DFT results

Crystal; Space group; Theory; Energy of mixing from MgIn2S4 and ZnIn2S4 in the Fd-3m structure [meV/atom]; Shear modulus (Hill average) [GPa]; Young's modulus (Hill average) [GPa]; Highest zone-centre vibration of the computed cell [cm⁻¹]; Poisson's ratio (Hill average); Longitudinal speed of sound in a polycrystal [km/s]
In₄ZnMgS₈; F-43m, #216; PBEsol+D3(BJ); 2.757; 24.74; 67.05; 371.3; 0.355; 4.989